Simulation summary

compound & space group & case & method & remark & result \\
\hline
tetragonal Ir₂Si (iridium silicide) & I4/mmm, no. 139 & lattice fixed to that of Pt₂Si & HSE06 hybrid DFT & - & minimum optical phonon frequency ω_min at the Γ point (imaginary modes negative) 107.1 cm⁻¹ \\
monoclinic SrCa₅O₆ (strontium calcium oxide) & C2/m, no. 12 & (001) biaxial strain, ε = -1.5% & r2SCAN meta-GGA & without LO-TO splitting & highest-frequency Γ mode without LO–TO splitting 493 cm⁻¹ \\